DFT results

YBaB12 in P4/mmm, neutral native Y interstitial (Y_i), relative to the pure elements, supercell of 28 atoms by r²SCAN+rVV10+SOC => formation energy 5.4 eV
PtRuNb14 in Cmmm, neutral Pt on the Nb site (Pt_Nb) (site 2 of 6), relative to the pure elements, supercell of 32 atoms by DFT (r2SCAN) => formation energy -1.7 eV